DFT results

rupture of the Ge–F bond on acid (H3O⁺) hydrolysis of Ge(OH)3-F in water, extra explicit waters: 3, etchant: 1 M, mechanism: associative
functional: LC-ωPBE-D3(BJ)/SMD//B3LYP-D4
remark: this method missed its lab check; probably too high, as the hydronium must stay beside the bond
Gibbs energy of the reactant complex relative to the separated reactants (25 °C): 33.4 kJ/mol
Gibbs energy of the first transition state relative to the separated reactants (Ge-O forms, 25 °C): 44.5 kJ/mol
Gibbs energy of the intermediate relative to the separated reactants (adduct, 25 °C): 38.2 kJ/mol
Gibbs energy of the second transition state relative to the separated reactants (Ge-F breaks and 2 H transfers, 25 °C): 72.6 kJ/mol
Gibbs energy of the product complex relative to the separated reactants (25 °C): 41.9 kJ/mol

H3PO4 attack on an Y(OH)2(H2O)-OY(OH)2(H2O) cluster representing Y2O3 with Y–O bond rupture in aqueous medium, 3 extra explicit H2O, [etchant] = 1 M, incoming ligand coordinates to the metal first
functional: ωB97M-V/SMD//B3LYP-D4
remark: this method missed its lab check; includes the metal's uptake of water; the metal may hold too few waters; forms with a further bridge, which can be much lower, were left out
Gibbs energy of the reactant complex relative to the separated reactants (25 °C): -112.0 kJ/mol
Gibbs energy of the first intermediate relative to the separated reactants (with the bond whole and a new group other than water on the metal, 25 °C): -139.3 kJ/mol
Gibbs energy of the second intermediate relative to the separated reactants (with the bond whole and a new group other than water on the metal, 25 °C): -147.2 kJ/mol
Gibbs energy of the third transition state relative to the separated reactants (Y-O forms, 25 °C): -130.1 kJ/mol
Gibbs energy of the third intermediate relative to the separated reactants (with the bond whole and a new group other than water on the metal, 25 °C): -136.4 kJ/mol
Gibbs energy of the fourth transition state relative to the separated reactants (H transfer, 25 °C): -134.2 kJ/mol

Zr(OH)3-NH2 + H2O reaction (aq, Zr–N cleavage, cluster model of oxidized Zr nitride surface), +3 explicit H2O, pure H2O, hydrolysis
functional: ωB97M-V/SMD//B3LYP-D4
remark: this method missed its lab check; includes the metal's uptake of water; the metal may hold too few waters
Gibbs energy of the reactant complex relative to the separated reactants (25 °C): -105.0 kJ/mol
Gibbs energy of the transition state relative to the separated reactants (Zr-N breaks, 25 °C): -58.1 kJ/mol
Gibbs energy of the product complex relative to the separated reactants (25 °C): -79.0 kJ/mol

the aqueous oxidation of the Si-Si bond of SiH2(SiH3)-SiH3 (a cluster model of silicon) by ClO⁻, 3 further explicit waters, etchant at 1 mol/L, multistep oxidation
functional: LC-ωPBE-D3(BJ)/SMD//B3LYP-D4
remark: this method missed its lab check
Gibbs energy of the reactant complex relative to the separated reactants (25 °C): 44.3 kJ/mol
Gibbs energy of the first transition state relative to the separated reactants (Si-O forms, 25 °C): 57.3 kJ/mol
Gibbs energy of the intermediate relative to the separated reactants (adduct, 25 °C): 53.4 kJ/mol
Gibbs energy of the second transition state relative to the separated reactants (Si-O forms, Si-Si breaks and O-Cl breaks, 25 °C): 81.4 kJ/mol
Gibbs energy of the product complex relative to the separated reactants (25 °C): -432.3 kJ/mol